- ZrSi3C4 (Amm2): PET-OMAD-S (machine-learned potential) formation energy -0.01 eV/atom
- La1 O3 Y1 (R32): r2SCAN+D3(BJ)-ATM formation energy -3.75 eV/atom
- Zr4PtCu (Cmmm): r2SCAN+rVV10 formation energy -0.45 eV/atom
- C1 N2 Ru2 Ti1 (Cm): PBEsol formation energy -0.21 eV/atom
- InAl3N3P (Pm): PET-OMAD-S (machine-learned potential) formation energy -0.78 eV/atom
- CsCa2InCl6 (R3): LDA formation energy -2.21 eV/atom
- Ga1 Nb1 Ni2 (P4/mmm): HSE06 (remark: doubtful: it includes the strain energy of another functional's geometry) formation energy -0.30 eV/atom
- C1 Si3 Sn4 (P3m1): PET-OMAD-S (machine-learned potential) formation energy 0.42 eV/atom
- Ta2W2Cu (C2/m): r2SCAN formation energy 0.19 eV/atom
- Ge7 Si1 (P3m1): r2SCAN formation energy 0.01 eV/atom
- Sc2Se2Te (Immm): LDA formation energy -1.60 eV/atom
- Al4 B1 Sb5 (Cm): r2SCAN+rVV10+SOC formation energy -0.04 eV/atom
- Co2 Ga2 La1 (I4/mmm): LDA (remark: doubtful: it includes the strain energy of another functional's geometry) formation energy -0.38 eV/atom
- Cd2 Cs1 Mg2 P3 (R-3m): MACE-MPA-0 (machine-learned potential) formation energy -0.44 eV/atom
- Ge3 S2 Sn2 Te3 (Cm): HSE06 (remark: doubtful: it includes the strain energy of another functional's geometry) formation energy -0.13 eV/atom
- C1 Hg1 P2 (P21/c): optPBE-vdW formation energy 0.56 eV/atom
- As2 Ga3 In1 Sb2 (Pmm2): PET-OMAD-S (machine-learned potential) formation energy -0.17 eV/atom
- B1 F1 Te1 (P3m1): SOGGA (remark: doubtful: it includes the strain energy of another functional's geometry) formation energy -1.00 eV/atom
- B2 Ga2 Nb1 Ta3 (Cm): r2SCAN formation energy -0.51 eV/atom
- Al3 Cu1 Ir1 Ni1 (P4mm): r2SCAN+rVV10 formation energy -0.64 eV/atom
- Hg3 Mg4 Se7 (R3): r2SCAN formation energy -0.94 eV/atom
- Al1 Au1 In1 Sc1 (Pmmm): r2SCAN formation energy -0.53 eV/atom
- MgHg2Se2Te (Imm2): PET-OMat-S (machine-learned potential) formation energy -0.46 eV/atom
- Mg4 Se1 Te3 (Pm): r2SCAN formation energy -1.15 eV/atom
- C1 Hf2 In1 (R3m): r2SCAN+rVV10 formation energy -0.83 eV/atom
- Lu1 Nb1 Se4 (C2/c): PBEsol formation energy -1.04 eV/atom
- C2 Nb1 Ta1 (P-6): PBEsol formation energy -0.11 eV/atom
- Ag1 Pt3 (P-6m2): r2SCAN+rVV10 formation energy 0.01 eV/atom
- Ge1 Se1 Sn2 Te2 (C2): PBEsol formation energy -0.25 eV/atom
- In1 P1 S1 Se3 (P1): r2SCAN formation energy -0.40 eV/atom
- Pb1 Pt4 Si3 Ti4 (I-42m): HSE06 (remark: doubtful: it includes the strain energy of another functional's geometry) formation energy -0.98 eV/atom
- HfZrMoTe6 (P3m1): BEEF-vdW formation energy -0.53 eV/atom